formula, system, theory, remark, result
reaction Al(CH3CH(CH2)CH3)2* + CuCl* → Al(CH3CH(CH2)CH3)2Cl* + Cu* on Al/Cu-terminated θ-CuAl2(101), -, harmonic transition-state theory on r2SCAN+rVV10//rev-vdW-DF2, "the same calculation in rev-vdW-DF2 missed its lab check on barriers; the saddle is only one stage's, and another may be higher; DFT didn't follow the whole path", "log10 of the forward rate constant in s⁻¹ (200 °C, per site at unit coverages) 10.9; log10 of the forward rate constant in s⁻¹ (300 °C, per site at unit coverages) 11.1; log10 of the forward rate constant in s⁻¹ (400 °C, per site at unit coverages) 11.1; log10 of the backward rate constant in s⁻¹ (300 °C, per site at unit coverages) 10.0"
the third transition state in the aqueous cleavage of the Si-O bond of SiF3-OSi(OH)3 (a cluster model of SiO2) by H3PO4, "4 further explicit waters, etchant at 1 mol/L, associative path; at this point: H transfer", B3LYP-D4/C-PCM, -, Si-O distance (bond to the leaving group) 1.828 Å; magnitude of the imaginary frequency 584 cm-1